At the r2SCAN+rVV10 on rescaled rev-vdW-DF2 geometries level, a layer of atomic F on the Si-terminated C49-TiSi2(021) surface (axes a < c < b, 4.9 F atoms/nm²) (remark: the same calculation in rev-vdW-DF2 missed its lab check on pure metals; the real surface would probably be partly covered by its own adatoms) shows a mean adsorption energy per F atom (F taken from gaseous HF minus ½ H2, negative if exothermic) of -1.41 eV.
According to RPBE on rescaled rev-vdW-DF2 geometries, an atomic F overlayer on IrAl(110) with mixed Al/Ir termination (F at a coverage of 5.9 × 10¹⁸ atoms m⁻²) (remark: the same calculation in rev-vdW-DF2 missed its lab check on pure metals) has a mean adsorption energy per F atom (F taken from gaseous HF minus ½ H2, negative if exothermic) of -0.55 eV.